Simulation summary

HfO2 [Pca21], C on O's site next to C on O's site, charge +1, spin 1/2, on the O site with 4 Hf at a mean 2.18 Å and the O site with 4 Hf at a mean 2.18 Å, about C1 symmetry, nucleus: Hf with 6 O at 1.97 to 2.48 Å and 2 C at 2.27 to 2.29 Å, 2.27 Å from the atom with the most spin
functional: hybrid DFT (HSE06)
remark: hardly checked against measurements for such a metal; the electron may be partly the host's own; the orbital term is left out, and may be large; the isotropic part lacks core polarization
principal ¹⁷⁷Hf hyperfine value (smallest in size): -9.32 MHz
principal ¹⁷⁷Hf hyperfine value (middle in size): -24.6 MHz
principal ¹⁷⁷Hf hyperfine value (largest in size): -30.2 MHz